DFT results

Formula	Functional	Remark	κAF(600 K) [W/mK]
amorphous Si0.54La0.4Zr0.06O1.8	r2SCAN+rVV10	a learned potential made the glass; this method failed its lab check; its conductivities tend to be low	0.737